Calculated properties

[PBEsol] MoCo₂Ni intermetallic (I-4m2, #119), (100)-oriented surface, 5.3 Å slab: surface formation energy = 3.21 J/m^2